Task: estimate the rev-vdW-DF2 result for the reaction CH3OH* → CH3O* + H* on Rh(111) precovered with 11.9 F per nm² (1.01 nm² cell) (remark: not checked against measurements).
Answer: reaction energy (each species adsorbed separately) 1.39 eV

Task: estimate the HSE06 on r²SCAN+rVV10 geometries result for polar orthorhombic (Pca21) HfO2 with La on 12.5% of the cation sites and compensating vacancies on 3.12% of the O sites, with the dopants filling adjacent cation planes in turn, normal to the polar phase's c axis (stress-free, Hf28La4O62 cell) (remark: not checked against measurements; the polar phase is strongly distorted).
Answer: calculated band gap (counting any defect levels) 5.34 eV

Task: estimate the LDA on r²SCAN+rVV10 geometries result for an MFM capacitor of P4mm-phase PbZr0.5Ti0.5O3 (001) with its O-terminated IrO2(101) top and bottom electrodes shorted (11 cation planes thick, ending in PbO, ordered alloy, rutile IrO2 strained to fit the film, single domain) (remark: the same calculation in HSE06 missed its lab check; the electrode is strained by up to 5.9%; an interface reacted).
Answer: electron barrier (interface that the polarization points away from) 1.39 eV, electron barrier (interface that the polarization points toward) 0.97 eV, hole barrier (interface that the polarization points away from) 0.95 eV and hole barrier (interface that the polarization points toward) 1.37 eV

Q: What does HSE06 hybrid DFT give for Se on O's site in HfSiO4 (space group I41/amd)?
A: The distance from the Se atom to its nearest neighbour, O (charge +6) is 1.64 Å, the displacement of the Se atom from the lattice site (charge +6) is 1.24 Å, the distance from the Se atom to its nearest neighbour, O (charge +4) is 1.72 Å, the displacement of the Se atom from the lattice site (charge +4) is 1.12 Å, the distance from the Se atom to its nearest neighbour, O (charge +2) is 1.84 Å and the displacement of the Se atom from the lattice site (charge +2) is 0.86 Å.

Q: What does harmonic transition-state theory on r²SCAN+rVV10//rev-vdW-DF2 give for the dissociation of adsorbed SiF3 into adsorbed SiF2 and F on the Si/Ti-terminated Ti5Si3(0001) surface (remark: the same calculation in rev-vdW-DF2 missed its lab check on barriers; run without spin, with rev-vdW-DF2's change with spin added; the program warned about an electronic state)?
A: The log10 of the forward rate constant in s⁻¹ (200 °C) is 0.1, the log10 of the forward rate constant in s⁻¹ (300 °C) is 2.5, the log10 of the forward rate constant in s⁻¹ (400 °C) is 4.1 and the log10 of the backward rate constant in s⁻¹ (300 °C, per site at unit coverages) is -4.5.

Task: estimate the harmonic transition-state theory on r²SCAN+rVV10//rev-vdW-DF2 result for the reaction cyclo[CCCH2CH2CCCH2CH]* + O* → cyclo[CCCH2CH2CCCHCH]* + OH* on Ir(100) (remark: the same calculation in rev-vdW-DF2 missed its lab check on barriers).
Answer: log10 of the forward rate constant in s⁻¹ (200 °C, per site at unit coverages) 3.7, log10 of the forward rate constant in s⁻¹ (300 °C, per site at unit coverages) 5.4, log10 of the forward rate constant in s⁻¹ (400 °C, per site at unit coverages) 6.6 and log10 of the backward rate constant in s⁻¹ (300 °C, per site at unit coverages) 2.7

Q: What does DD-PBE0 on HSE06 geometries give for an Ir substitutional on Si in 3C-SiC (space group #216) (3C polytype, charge 0, spin 1/2, about Cs symmetry, nucleus: Ir with 4 C at 1.99 to 2.00 Å, part of the defect and with the most spin) (remark: probably depends on the cell's size)?
A: The net spin on the atom (in its Voronoi cell) is 0.209 electrons.

Task: estimate the ωB97M-V/SMD//B3LYP-D4 result for aqueous H2O2 + HF oxidation of the Si–H bond of Si(OH)3-H (3 further explicit waters, etchant at 1 mol/L, its parts already together, multistep oxidation) (remark: this method missed its lab check).
Answer: Gibbs energy barrier at 25 °C (largest rise from the reactants or any minimum reached first) 119.6 kJ/mol and log10 of the Eyring rate per bond in s⁻¹ (25 °C, 1 mol/L of preassociated etchant) -8.2

Task: estimate the r²SCAN with semicore states result for an O atom (bonded to 1 Ga and 2 Zn at 1.83 to 1.95 Å) in amorphous gallium zinc oxide with an atomic Ga:Zn ratio of 1:2 (defect-free, quenched sample 6) (remark: such values missed their lab check; a learned potential made the glass; the sign means little, as η is near 1).
Answer: quadrupole coupling C_Q of ¹⁷O 4.37 MHz

Q: What does HSE06 hybrid DFT give for an O vacancy with 2 N in place of 2 O beside it near the interface of amorphous HfO2 on amorphous In3GaZn2O8 (0.5 Å into the amorphous In3GaZn2O8 from interface 1) (remark: one site in one model; one charge is only metastable; the glass itself may hold the carrier; involves a charge at which two N have bonded as N2 or its anion; the defect moves or rebonds away from this site; a nearby site is lower; a lower state of another sort isn't counted; this method missed its lab check)?
A: The transition level above valence band of amorphous In3GaZn2O8 (+5/+4) is 3.23 eV.

Task: estimate the PW6B95-D3(BJ)//ωB97X-D3(BJ) result for an intermediate of the gas-phase ligand exchange Rh(hfac)(CO)2 + AlH(CH3)2 → RhH(CO)2 + Al(hfac)(CH3)2 (singlet, with both the old and the new bonds; hfac: hexafluoroacetylacetonate) (remark: not checked against measurements).
Answer: enthalpy at 298 K relative to the separated reactants -135.8 kJ/mol

Task: estimate the HSE06 on r²SCAN geometries result for an O atom (bonded to 1 In and 2 Ga; to 2 In and 2 Ga without the defect; 2.25 Å from the defect) at an O vacancy (charge +2; the missing O was bonded to 4 Ga; nearest metals Ga at 2.2 Å, Ga at 2.3 Å, Ga at 3.1 Å, Ga at 3.1 Å and Ga at 3.1 Å) in amorphous indium gallium oxide with an atomic In:Ga ratio of 1:5 (remark: such values missed their lab check; a learned potential made the glass; includes a lasting rearrangement of the glass).
Answer: quadrupole coupling C_Q of ¹⁷O 5.70 MHz

Task: estimate the PBEsol ΔSCF on r²SCAN+rVV10 geometries result for an O atom (in C11H18OTi; bonded to C and Ti) of the adsorbed product of the step O-H* + O-Ti(C5Me5)(OMe)2* → (O)2Ti(C5Me5)(OMe)* + MeOH (earlier: Ti(C5Me5)(OMe)3 binds at O-H and loses OMe as MeOH) on hydroxylated anatase TiO2(001), with 4.7 terminal OH per nm² (coverage 0.78 per nm²) (remark: its lab check passed, but had no case like this; the real surface's full reconstruction is left out; the product may have lower forms).
Answer: core-level O 1s binding energy (from the vacuum level of the adsorbate-free surface, calibrated to one measured line) 536.94 eV and core-level O 1s binding-energy shift (relative to the substrate's own line) 1.25 eV

Q: What does r²SCAN on HSE06 geometries give for Li on Al's site next to Sc on Al's site in wurtzite AlN (space group P63mc) (charge +1, spin 3/2, about Cs symmetry, nucleus: Al with 4 N at 1.87 to 1.89 Å, 5.1 Å from the atom with the most spin, mean of 2 alike) (remark: the isotropic part lacks core polarization)?
A: The isotropic ²⁷Al hyperfine coupling a is -8.96 MHz and the axial ²⁷Al hyperfine coupling b (A∥ = a + 2b) is 0.30 MHz.

Q: What does r2SCAN meta-GGA give for an O atom (bonded to 4 In; 2.61 Å from the defect) at two interstitial H from a split H2 (charge 0; as one H on metal and a hydroxyl; the metals nearest to either H are In at 1.8 Å, Ga at 2.6 Å, In at 2.7 Å, In at 2.7 Å and In at 2.8 Å) in amorphous indium gallium oxide with an atomic In:Ga ratio of 2:1 (remark: not checked against measurements; a learned potential made the glass; with the core hole its sign may differ)?
A: The initial-state O 1s binding-energy shift (relative to its element's mean in the defect-free film) is 0.25 eV and the initial-state O 1s binding-energy shift (relative to the same atom without the defect) is 0.29 eV.

Task: estimate the r²SCAN+rVV10 on rev-vdW-DF2 geometries result for an ordered monolayer of the carboxylic acid C19H38O2 (R-COOH → RCOO* + ½ H2, R = octadecyl) on clean Pt(111) (5 molecules per nm², 1 per cell) (remark: this kind of calculation missed its lab check; such changes were mostly too negative).
Answer: change in work function on coating -2.18 eV